Computed values

| Compound | Space group | Case | Theory | Result |
|---|---|---|---|---|
| ordered AlAs$_{0.5}$Sb$_{0.5}$(11$\bar{2}$0) surface | R3m | 6.3 Å thick film | GGA-PBE | mean nearest-neighbour (NN) spacing 2.524 Å; film thickness (nucleus to nucleus) 4.943 Å; shortest interatomic distance 2.451 Å |
| Ge$_{11}$AsSi$_4$ | Cm | pair in the middle configuration | GGA-PBEsol | shortest As–As distance 4.584 Å |